| Compound | Space group | Case | Functional | Remark | Formation energy [eV] |
|---|---|---|---|---|---|
| Ga2AlAs3 | P1 | neutral As-on-Al antisite (site 2 of 2), 24-atom cell, from the pure elements | AM05 | doubtful: it includes the strain energy of another functional's geometry | 1.9 |
| Cs2Rb | Fmmm | neutral cesium vacancy (VCs), Rb-rich limit, 27-atom supercell | revPBE+D3(BJ) | doubtful: it includes the strain energy of another functional's geometry | 0.3 |